formula	symmetry	case	theory	density of states within about 0.4 eV of the Fermi level [states/eV per atom]
Hf1 N4 Sr1 Zr2	R3m, no. 160	neutral hafnium vacancy defect (VHf), calculated in a cell of 32 atoms	OFR2	0.188